First-principles data

the reaction MoO2(acac)2* → MoO2(acac)* + acac* on Mo(110) precovered with 1.1 acac per nm², 1.75 nm² cell, acac: acetylacetonate
functional: r2SCAN+rVV10//rev-vdW-DF2
remark: the same calculation in rev-vdW-DF2 missed its lab check on clean surfaces' barriers; the barrier may be far too high, as the path may not begin at the reactant's lowest pose; the search may have missed a lower arrangement of the layer; the clean surface's value is doubtful
transition-state destabilisation relative to the clean surface, both energies referenced to the gas (positive = less stable): 0.24 eV

cubic SrTiO$_3$ (Pm-3m) doped with Y on 12.5% of the Sr sites (2.1×10²¹ cm⁻³), periodic neutral impurities, r2SCAN lattice of the undoped host, spin-orbit coupling neglected
functional: TASK on r2SCAN geometries
remark: the same calculation in HSE06 missed its lab check; forms that distort the whole host were lower
Fermi level relative to the valence band maximum: 3.154 eV
optical effective mass of the conduction electrons: 0.838 m0
unscreened Drude plasma energy: 1.86 eV

amorphous-phase Nb$_2$O$_5$, reaction Nb-O + HBr → Nb-Br + H-O of one molecule with one Nb-O bond, product side, one reacting bond of 3.39 Å picked for a low-energy TS, attacked Nb centre bearing 5 O, departing O bearing 2 Nb at 113° and 134° to the reacting bond
functional: r2SCAN+rVV10
remark: a learned potential made the glass; other bonds change too; the molecule falls apart with no barrier; the attacked bond doesn't fully break
Nb···O separation of the attacked centre and the leaving atom: 3.42 angstrom
distance from the molecule-derived Br to the attacked Nb site: 2.80 angstrom
interatomic distance between the reacting molecule's Br and the migrating H: 2.70 angstrom
distance between the leaving-group oxygen and the transferring hydrogen: 0.98 angstrom

wurtzite GaN [P63mc], B on Ga's site next to Zn on Ga's site, in its lowest form at each charge
functional: DD-r2SCAN
remark: not checked against measurements
minimum principal component of the elastic dipole tensor for q = 0 (positive = expansive): -11.7 eV
P$_2$ (q = 0), elastic dipole tensor eigenvalue with P$_1$ ≤ P$_2$ ≤ P$_3$ (positive for expansion): -7.3 eV
maximum eigenvalue of the elastic dipole tensor P$_{ij}$ for q = 0 (positive = expansive): 0.8 eV